Simulation summary

1. the gas-phase dissociative ionization e⁻ + CF2ClBr → CFClBr + F⁺ + 2 e⁻: CCSD(T)//ωB97X-D3(BJ) thermochemical threshold energy at 0 K 22.19 eV
2. non-resonant production of the Hf⁺/S⁻ ion pair by electron impact on gaseous HfS: PBE0-D3(BJ)//ωB97X-D3(BJ) (remark: not checked against measurements; includes a large, rough spin-orbit shift; an atom's spin-orbit lowering may be too small) thermochemical threshold energy at 0 K 10.44 eV
3. the gas-phase dissociative electron attachment e⁻ + GaMe3(OH2) → GaMe3⁻ + H2O: CCSD(T)//ωB97X-D3(BJ) (remark: not checked against measurements) thermochemical threshold energy at 0 K 0.50 eV
4. gas-phase dissociative ionization e⁻ + Rh(iPr-amd)(CO) → Rh(CO) + iPr-amd⁺ (rearranged) + 2 e⁻, iPr-amd: N,N'-diisopropylacetamidinato: PBE0-D3(BJ)//ωB97X-D3(BJ) (remark: not checked against measurements) thermochemical threshold energy at 0 K 8.80 eV
5. polar dissociation of an isolated ZrH₂ molecule to ZrH⁺ and H⁻ by electron impact: r²SCAN-D4//ωB97X-D3(BJ) (remark: not checked against measurements) thermochemical threshold energy at 0 K 8.99 eV
6. CoFCl⁻ + Cl dissociation channel of electron attachment to an isolated CoFCl₂ molecule: CCSD(T)//ωB97X-D3(BJ) (remark: not checked against measurements; spin-contaminated) thermochemical threshold energy at 0 K -0.26 eV
7. gas-phase dissociative ionization e⁻ + GeHMe2Cl → GeHMeCl + CH3⁺ + 2 e⁻: ωB97M-V//ωB97X-D3(BJ) (remark: not checked against measurements) thermochemical threshold energy at 0 K 13.13 eV
8. gas-phase dissociative ionization e⁻ + SbCl2(NMe2) → SbCl(NMe2) + Cl⁺ + 2 e⁻: CCSD(T)//ωB97X-D3(BJ) (remark: not checked against measurements) thermochemical threshold energy at 0 K 16.40 eV
9. gas-phase dissociative electron attachment e⁻ + BCl3(NCMe) → BCl2(NCMe)⁻ + Cl, NCMe: acetonitrile: PBE0-D3(BJ)//ωB97X-D3(BJ) (remark: not checked against measurements) thermochemical threshold energy at 0 K 2.06 eV
10. ReO(NH₂) + O⁻ channel of DEA to gaseous ReO₂(NH₂): ωB97M-V//ωB97X-D3(BJ) (remark: not checked against measurements) thermochemical threshold energy at 0 K 5.58 eV
11. gas-phase dissociative electron attachment e⁻ + GaMe2(vinyl) → GaMe2⁻ + C2H3: B2GP-PLYP-D3(BJ)//ωB97X-D3(BJ) (remark: not checked against measurements) thermochemical threshold energy at 0 K 2.70 eV
12. the gas-phase dissociative ionization e⁻ + C2F5CH2OH → CF3CF2CHOH⁺ + H + 2 e⁻, parent molecule: 2,2,3,3,3-pentafluoro-1-propanol: PBE0-D3(BJ)//ωB97X-D3(BJ) thermochemical threshold energy at 0 K 12.08 eV